Calculated properties

We ran r2SCAN on HSE06 geometries on the C-C pair (C_B–C_B) in h-BN (at the measured lattice, charge +1, spin 1/2, about C2v symmetry, nucleus: B with 3 N at 1.43 to 1.47 Å, 2.51 Å from the atom with the most spin, mean of 2 alike) (remark: in a test radical the isotropic part was over 25% off the all-electron value) and found that its isotropic ¹¹B hyperfine coupling a is 0.03 MHz and its axial ¹¹B hyperfine coupling b (A∥ = a + 2b) is -0.95 MHz.